We ran r2SCAN on interstitial B at the Σ9 (221)[1-10] symmetric tilt grain boundary in fluorite CoSi2 (GB solute coverage = 2.36 atoms nm⁻²) (remark: the solute changed the boundary's structure) and found that its d_min(B-Co) is 1.86 angstrom, its d_min(B-Si) is 2.13 angstrom, its Bader partial charge on the B solute is -0.50 e and its change in grain boundary normal expansion with respect to the clean boundary is 0.12 angstrom.